DFT results

Q: What does rigid-ion Morse (force field) give for ZnSiO₃ (No. 155)?
A: The bulk modulus is 220 GPa.
Experimentally, ZnSiO3 (high-pressure P21/c clinopyroxene) has a bulk modulus of 68 GPa (high-pressure phase, K0 referred to zero pressure).